DFT results

HfO2 (amorphous, 6.7 surface OH per nm²), Hf atom (in Cl2HHfO; bonded to O and 2 Cl, and to 2 O of the surface) of the adsorbed product of the step O-HfCl3* + H2O → O-HfCl2(OH)* + HCl (earlier: HfCl4 binds at O-H and loses Cl as HCl), coverage 0.84 per nm² | HSE06 ΔSCF on r2SCAN+rVV10 geometries (remark: its lab check passed, but had no case like this; one small patch, and a learned potential made the glass; its calibration, in a metal, may not carry over; the product may have lower forms; less sure for a transition metal in a compound) | core-level Hf 4f7/2 binding energy (from the vacuum level of the adsorbate-free surface, calibrated to one measured line): 21.27 eV